InGaZnO$_4$ (amorphous, quench rate = 3 K/ps), O atom (bonded to 1 In and 2 Ga at 1.84 to 2.28 Å), defect-free, quenched sample 5; HSE06 on r²SCAN geometries (remark: such values missed their lab check; a learned potential made the glass); ¹⁷O quadrupolar coupling constant C_Q: 4.72 MHz
non-crystalline In–Ga–Zn oxide with [In]:[Ga]:[Zn] = 3:2:1, O atom (bonded to 2 In and 2 Ga; 3.98 Å from the defect) at an O vacancy holding one H (charge -1; as H on metal; the missing O was bonded to 3 In and 1 Ga; nearest metals Ga at 1.6 Å, In at 1.7 Å, In at 2.3 Å, In at 2.5 Å and Ga at 3.7 Å); LAK on r²SCAN geometries (remark: such values missed their lab check; a learned potential made the glass; it may ionize in a larger cell; metals trap two of the electrons, and in HSE06 such forms are almost never as stable as charge +1); ¹⁷O quadrupolar coupling constant C_Q: 2.58 MHz
amorphous In-Zn-O with In:Zn = 1:1, O atom (bonded to 4 In at 2.10 to 2.18 Å), defect-free, quenched sample 2; r²SCAN with semicore states (remark: such values missed their lab check; a learned potential made the glass; the sign means little, as η is near 1); ¹⁷O quadrupolar coupling constant C_Q: 1.47 MHz
non-crystalline In–Ga–Zn oxide with [In]:[Ga]:[Zn] = 4:1:1, O atom (bonded to 2 In and 1 Ga at 1.93 to 2.15 Å), defect-free, quenched sample 1; r²SCAN (remark: such values missed their lab check; a learned potential made the glass); ¹⁷O quadrupolar coupling constant C_Q: 2.96 MHz; asymmetry parameter of the nuclear quadrupole interaction: 0.70
amorphous In-Zn-O with In:Zn = 1:5, O atom (bonded to 1 In and 3 Zn; 3.14 Å from the defect) at an O vacancy (charge 0; the missing O was bonded to 4 Zn; nearest metals Zn at 1.5 Å, Zn at 1.8 Å, Zn at 2.0 Å, Zn at 2.4 Å and Zn at 3.2 Å); LAK on r²SCAN geometries (remark: such values missed their lab check; a learned potential made the glass); ¹⁷O quadrupolar coupling constant C_Q: 0.98 MHz
non-crystalline In–Ga–Zn oxide with [In]:[Ga]:[Zn] = 2:1:2, O atom (bonded to 4 In and 1 Zn; 3.65 Å from the defect) at an O vacancy (charge +2; the missing O was bonded to 2 Ga and 1 Zn; nearest metals Zn at 2.1 Å, Ga at 2.3 Å, Ga at 2.8 Å, Zn at 3.1 Å and In at 3.1 Å); r²SCAN (remark: such values missed their lab check; a learned potential made the glass); ¹⁷O quadrupolar coupling constant C_Q: -2.14 MHz; asymmetry parameter of the nuclear quadrupole interaction: 0.69
non-crystalline In–Ga–Zn oxide with [In]:[Ga]:[Zn] = 3:1:2, O atom (bonded to 2 In and 1 Zn at 2.00 to 2.18 Å), defect-free, quenched sample 5; r²SCAN with semicore states (remark: such values missed their lab check; a learned potential made the glass); ¹⁷O quadrupolar coupling constant C_Q: 4.48 MHz
non-crystalline In–Ga–Zn oxide with [In]:[Ga]:[Zn] = 10:1:1, O atom (bonded to 2 In and 1 Zn; 3.10 Å from the defect) at interstitial H (charge -1; as a hydroxyl; nearest metals Zn at 2.5 Å, In at 2.6 Å, In at 2.6 Å, In at 3.0 Å and In at 3.3 Å); r²SCAN (remark: such values missed their lab check; a learned potential made the glass; it may ionize in a larger cell; metals trap two of the electrons, and in HSE06 such forms are almost never as stable as charge +1); ¹⁷O quadrupolar coupling constant C_Q: 4.90 MHz; asymmetry parameter of the nuclear quadrupole interaction: 0.45
non-crystalline In–Ga–Zn oxide with [In]:[Ga]:[Zn] = 3:1:1, O atom (bonded to 2 Ga and 1 Zn at 1.82 to 1.91 Å), defect-free, quenched sample 3; HSE06 on r²SCAN geometries (remark: such values missed their lab check; a learned potential made the glass); ¹⁷O quadrupolar coupling constant C_Q: 4.72 MHz
amorphous In-Ga-O with In:Ga = 1:1, O atom (bonded to 4 In; to 3 In and 1 Ga without the defect; 3.38 Å from the defect) at interstitial H (charge -1; as a hydroxyl; nearest metals Ga at 2.4 Å, In at 2.6 Å, In at 2.7 Å, Ga at 2.8 Å and Ga at 2.9 Å); HSE06 on r²SCAN geometries (remark: such values missed their lab check; a learned potential made the glass; the structure isn't a minimum in HSE06; metals trap two of the electrons, and in HSE06 such forms are almost never as stable as charge +1; includes a lasting rearrangement of the glass; the sign means little, as η is near 1); ¹⁷O quadrupolar coupling constant C_Q: -2.92 MHz
amorphous In-Ga-O with In:Ga = 3:1, O atom (bonded to 2 In and 1 Ga; 3.58 Å from the defect) at interstitial H (charge -1; as a hydroxyl; nearest metals Ga at 2.4 Å, Ga at 2.5 Å, In at 2.7 Å, Ga at 2.8 Å and In at 3.0 Å); r²SCAN (remark: such values missed their lab check; a learned potential made the glass; it may ionize in a larger cell; metals trap two of the electrons, and in HSE06 such forms are almost never as stable as charge +1; includes a lasting rearrangement of the glass); ¹⁷O quadrupolar coupling constant C_Q: 3.62 MHz; asymmetry parameter of the nuclear quadrupole interaction: 0.65
non-crystalline In–Ga–Zn oxide with [In]:[Ga]:[Zn] = 2:2:1, O atom (bonded to 3 Ga; 3.49 Å from the defect) at interstitial H (charge -1; as H on metal; nearest metals In at 1.8 Å, In at 2.0 Å, Ga at 2.8 Å, In at 3.1 Å and Zn at 3.2 Å); r²SCAN (remark: such values missed their lab check; a learned potential made the glass; usually not the lowest form at this charge); ¹⁷O quadrupolar coupling constant C_Q: 5.96 MHz; asymmetry parameter of the nuclear quadrupole interaction: 0.67